First-principles data

Calculations on NaSmO2 (I41/amd) with LDA+U yield a largest spin moment on one atom of 4.861 μB.